Sb interstitial in a-Ta4N, relaxed from the largest voids, site-averaged | PBEsol on r²SCAN geometries (remark: not checked against measurements; a learned potential made the glass; the glass settled further at some sites) | formation energy in the Sb-rich limit (bulk Sb reference) -0.21 eV
TiSi2 (titanium disilicide) (Cmcm, orthorhombic), Al incorporated on the Ti sublattice (Al_Ti) | PBEsol on r²SCAN geometries (remark: not checked against measurements) | solution energy of Al relative to bulk Al and bulk Ti 3.67 eV
MoSi2 (moly disilicide) (I4/mmm, tetragonal), Ca incorporated on the Si sublattice (Ca_Si) | PBEsol on r²SCAN geometries (remark: not checked against measurements; may not be converged with the cell's size) | solution energy of Ca relative to bulk Ca and bulk Si 3.64 eV
PtAl2 (platinum dialuminide) (Fm-3m, cubic), vanadium incorporated on the Pt sublattice | optB86b-vdW on r²SCAN geometries (remark: not checked against measurements) | solution energy of V relative to bulk V and bulk Pt 4.48 eV
Zn interstitial in a-Ta39Al14N47, relaxed from the largest voids, site-averaged | PBEsol on r²SCAN geometries (remark: not checked against measurements; a learned potential made the glass; the glass settled further at some sites) | formation energy in the Zn-rich limit (bulk Zn reference) 1.63 eV
Ni2Al3 intermetallic (P-3m1, trigonal), Hf incorporated on the Al sublattice (Hf_Al), most favorable crystallographically distinct site, rich conditions limited only by the pure elements or spontaneous vacancies, no other intermetallics or compounds included | DFT (r2SCAN) (remark: not checked against measurements) | Hf impurity formation energy in the Ni-rich limit, referenced to bulk Hf -0.02 eV | Hf impurity formation energy in the Al-rich limit, referenced to bulk Hf 1.05 eV
Ni3Si (trinickel silicide) (Pm-3m, cubic), Hf incorporated on the Ni sublattice (Hf_Ni), rich limits from the elemental reference phases or the onset of spontaneous vacancy formation, neglecting secondary compound phases | RPBE on r²SCAN geometries (remark: not checked against measurements) | Hf impurity formation energy in the Ni-rich limit, referenced to bulk Hf 0.59 eV | Hf impurity formation energy in the Si-rich limit, referenced to bulk Hf 0.02 eV
WSi2 (I4/mmm), V on W's site, rich limits set by the pure elements or spontaneous vacancies, ignoring other compounds | DFT (r2SCAN) (remark: not checked against measurements; may not be converged with the cell's size) | V impurity formation energy in the W-rich limit, referenced to bulk V -0.50 eV | V impurity formation energy in the Si-rich limit, referenced to bulk V -1.43 eV
HfN (hafnium mononitride) (Fm-3m, cubic), Ca incorporated on the Hf sublattice (Ca_Hf), rich limits from the elemental reference phases or the onset of spontaneous vacancy formation, neglecting secondary compound phases | PBEsol on r²SCAN geometries (remark: not checked against measurements) | Ca impurity formation energy in the Hf-rich limit, referenced to bulk Ca 0.28 eV | Ca impurity formation energy in the N-rich limit, referenced to bulk Ca -1.61 eV
WN (tungsten mononitride) (Pm-3m, cubic), V_N–C complex, C with 4 W neighbors, incl. vacancy formation, μ_C from diamond, μ_N from pure N | DFT (r2SCAN) (remark: not checked against measurements) | solution energy E_sol excluding zero-point energy 2.14 eV
RhAl (Pm-3m), Li on Rh's site, rich limits set by the pure elements or spontaneous vacancies, ignoring other compounds | PBEsol on r²SCAN geometries (remark: not checked against measurements) | Li impurity formation energy in the Rh-rich limit, referenced to bulk Li 1.63 eV | Li impurity formation energy in the Al-rich limit, referenced to bulk Li -0.30 eV
Ni2Si (dinickel silicide) (Pnma, orthorhombic), Re incorporated on the Si sublattice (Re_Si) | DFT (r2SCAN) (remark: not checked against measurements) | solution energy of Re relative to bulk Re and bulk Si 3.36 eV
non-crystalline Sc2O3, one Kr atom, deepest energy well in a single cell, centered 2.29 Å from the closest atom of the undisturbed matrix, with a closest contact of 2.64 Å between Kr and Sc | r²SCAN on r²SCAN+rVV10 geometries (remark: not checked against measurements; a learned potential made the glass; bonds of the glass change) | E_sol (vs. free gas, < 0 if bound) 2.61 eV
non-crystalline CaMgSi2O6, one N2 molecule, deepest energy well in a single cell, centered 2.09 Å from the closest atom of the undisturbed matrix, with a closest contact of 2.60 Å between N and O | r²SCAN+rVV10 (remark: not checked against measurements; a learned potential made the glass; bonds of the glass change) | E_sol (vs. free gas, < 0 if bound) 0.61 eV | zero-point energy (ZPE) contribution to the energy of solution 0.05 eV
ScAl intermetallic (Pm-3m, cubic), Cd incorporated on the Sc sublattice (Cd_Sc), rich limits from the elemental reference phases or the onset of spontaneous vacancy formation, neglecting secondary compound phases | PBEsol on r²SCAN geometries (remark: not checked against measurements) | Cd impurity formation energy in the Sc-rich limit, referenced to bulk Cd 1.17 eV | Cd impurity formation energy in the Al-rich limit, referenced to bulk Cd 0.24 eV
HfB2 (hafnium diboride) (P6/mmm, hexagonal), Fe incorporated on the B sublattice (Fe_B) | PBEsol on r²SCAN geometries (remark: not checked against measurements; may not be converged with the cell's size) | solution energy of Fe relative to bulk Fe and bulk B 4.01 eV
an extra Rh atom in amorphous AlN, charge 0, mean over cells' lowest sites | PBEsol on r²SCAN geometries (remark: not checked against measurements; a learned potential made the glass) | formation energy in the Rh-rich limit (bulk Rh reference) 1.67 eV | dissolution energy with respect to a free Rh atom -5.00 eV
amorphous GeO2, one H2 molecule, at one cell's lowest site, centred 3.03 Å from the nearest atom of the undisturbed glass, closest contact H to O 2.83 Å | PBE0-D3(BJ) on r²SCAN+rVV10 geometries (remark: not checked against measurements; a learned potential made the glass) | E_sol (vs. free gas, < 0 if bound) -0.12 eV
extra Sc atom in FSG dielectric (SiOF) (7% F), in charge state +2, EF = (E_VBM + E_CBM)/2, averaged over the most favourable site per cell | r²SCAN+rVV10 on r²SCAN geometries (remark: not checked against measurements; the glass is a bond-switching model) | formation energy in the Sc-rich limit (bulk Sc reference) 0.03 eV | dissolution energy with respect to a free Sc atom -4.17 eV
NbAl3 (niobium trialuminide) (I4/mmm, tetragonal), V_Al–P complex, lowest-energy Al site, P coordinated by 8 Al and 4 Nb, vacancy formation energy included, P referenced to P2 gas and Al to the pure element | PBEsol on rescaled r²SCAN geometries (remark: not checked against measurements) | solution energy E_sol excluding zero-point energy -0.65 eV | E_sol incl. r2SCAN ZPE -0.63 eV
IrSi (iridium monosilicide) (Pnma, orthorhombic), W incorporated on the Ir sublattice (W_Ir), rich limits from the elemental reference phases or the onset of spontaneous vacancy formation, neglecting secondary compound phases | PBEsol on r²SCAN geometries (remark: not checked against measurements) | W impurity formation energy in the Ir-rich limit, referenced to bulk W 1.74 eV | W impurity formation energy in the Si-rich limit, referenced to bulk W 0.28 eV
ZrB2 (zirconium boride) (P6/mmm, hexagonal), Ga incorporated on the B sublattice (Ga_B), rich limits from the elemental reference phases or the onset of spontaneous vacancy formation, neglecting secondary compound phases | PBEsol on r²SCAN geometries (remark: not checked against measurements; may not be converged with the cell's size) | Ga impurity formation energy in the Zr-rich limit, referenced to bulk Ga 1.23 eV | Ga impurity formation energy in the B-rich limit, referenced to bulk Ga 2.85 eV
extra Ni atom in organosilicate glass (SiCOH) with CH2 as a quarter of its bridges, in charge state +1, EF = (E_VBM + E_CBM)/2, averaged over the most favourable site per cell | PBEsol on r²SCAN geometries (remark: not checked against measurements; the glass is a bond-switching model) | formation energy in the Ni-rich limit (bulk Ni reference) 3.44 eV | dissolution energy with respect to a free Ni atom -2.01 eV
VN (vanadium mononitride) (P-6m2, hexagonal), Os incorporated on the N sublattice (Os_N), rich limits from the elemental reference phases or the onset of spontaneous vacancy formation, neglecting secondary compound phases | RPBE on r²SCAN geometries (remark: not checked against measurements) | Os impurity formation energy in the V-rich limit, referenced to bulk Os 7.94 eV | Os impurity formation energy in the N-rich limit, referenced to bulk Os 9.89 eV
borosilicate glass with four B to 15 Si (modelled as Si30B8O72), one HF molecule, at one cell's lowest site, centred 2.69 Å from the nearest atom of the undisturbed glass, closest contact H to O 1.75 Å | rev-vdW-DF2 on r²SCAN+rVV10 geometries (remark: not checked against measurements; the glass is a bond-switching model) | E_sol (vs. free gas, < 0 if bound) -0.44 eV
V2AlC (P63/mmc), Y on V's site | RPBE on r²SCAN geometries (remark: not checked against measurements) | solution energy of Y relative to bulk Y and bulk V 2.23 eV
WC (tungsten monocarbide) (P-6m2, hexagonal), In incorporated on the W sublattice (In_W), rich limits from the elemental reference phases or the onset of spontaneous vacancy formation, neglecting secondary compound phases | PBEsol on r²SCAN geometries (remark: not checked against measurements) | In impurity formation energy in the W-rich limit, referenced to bulk In 5.95 eV | In impurity formation energy in the C-rich limit, referenced to bulk In 5.46 eV
non-crystalline Nb2O5, one N2 molecule, deepest energy well in a single cell, centered 2.77 Å from the closest atom of the undisturbed matrix, with a closest contact of 2.60 Å between N and Nb | rev-vdW-DF2 on r²SCAN+rVV10 geometries (remark: not checked against measurements; a learned potential made the glass) | E_sol (vs. free gas, < 0 if bound) -0.33 eV
CuAl2 (copper dialuminide) (I4/mcm, tetragonal), Nb incorporated on the Cu sublattice (Nb_Cu), rich limits from the elemental reference phases or the onset of spontaneous vacancy formation, neglecting secondary compound phases | DFT (r2SCAN) (remark: not checked against measurements) | Nb impurity formation energy in the Cu-rich limit, referenced to bulk Nb 1.87 eV | Nb impurity formation energy in the Al-rich limit, referenced to bulk Nb 1.39 eV
Mo3Al intermetallic (Pm-3n, cubic), Sb incorporated on the Al sublattice (Sb_Al), rich limits from the elemental reference phases or the onset of spontaneous vacancy formation, neglecting secondary compound phases | DFT (r2SCAN) (remark: not checked against measurements) | Sb impurity formation energy in the Mo-rich limit, referenced to bulk Sb 0.22 eV | Sb impurity formation energy in the Al-rich limit, referenced to bulk Sb 1.24 eV
Ti interstitial in a-Ni60Nb40, relaxed from the largest voids, site-averaged | RPBE on r²SCAN geometries (remark: not checked against measurements; a learned potential made the glass) | formation energy in the Ti-rich limit (bulk Ti reference) 0.10 eV | dissolution energy at the saddle point of the lowest-barrier hop, relative to bulk Ti 1.29 eV
Ti3SiC2 (titanium silicocarbide) (P63/mmc, hexagonal), V_Ti–O complex, vacancy-trapped O, energetically preferred among inequivalent Ti sites, 3 Ti nearest neighbours, plus one Si atom transferred from its own site to an Ti site, vacancy creation counted, O from O2 gas, extracted Ti to the pure element | DFT (r2SCAN) (remark: not checked against measurements) | solution energy E_sol excluding zero-point energy 0.80 eV | ZPE-corrected solution energy 0.83 eV